Calculations on Mn on Hf's site in monoclinic HfO2 in P21/c (net spin 4 μB at charge -1 and 5 μB at charge -2) with hybrid DFT (HSE06) (remark: the host also self-traps holes; such energies were too low in their lab check) yield a vertical PL energy, valence band hole captured by the defect at q = -2 of 1.46 eV and a vertical hole photoionization energy of the defect in charge state -1 of 4.46 eV.